Q: What does r²SCAN give for a Zn atom (bonded to 5 O; to 4 O without the defect; 3.49 Å from the defect) at interstitial H (charge -1; as a hydroxyl; nearest metals Zn at 2.5 Å, Ga at 2.8 Å, In at 2.9 Å, Zn at 3.0 Å and Ga at 3.1 Å) in amorphous InGaZnO4 (cooled at 270 K/ps) (remark: not checked against measurements; a learned potential made the glass; metals trap two of the electrons, and in HSE06 such forms are almost never as stable as charge +1; includes a lasting rearrangement of the glass; without the cell's charged background, about 0.2 eV higher per unit of positive charge; with the core hole its sign may differ)?
A: The initial-state Zn 1s binding-energy shift (relative to its element's mean in the defect-free film) is -0.52 eV and the initial-state Zn 1s binding-energy shift (relative to the same atom without the defect) is -0.75 eV.

Task: estimate the r²SCAN result for a N interstitial defect (N$_{\mathrm{i}}$) in monoclinic gallia (net spin 1 μB at charge 0 and 0 μB at charge -1, in a metastable form at charge 0) (remark: this method missed its lab check).
Answer: transition level above valence band (0/-1) 1.75 eV and transition level below conduction band (0/-1) 1.28 eV